CaTm5MgS8 (#71) (wavelength: 555, thickness: 200) was studied in GGA-PBEsol, where its minimum ħω_p over polarizations equals 4.24 eV, its second-largest principal plasma energy ħω_p as a fraction of the largest equals 0.99, its width of the transparency window above the lowest plasmon equals 0.00 eV, its reflectance at 555 nm equals 10 %, its plasmonic figure of merit −ε′/ε″ at 555 nm equals 0.00 and its L* equals 38.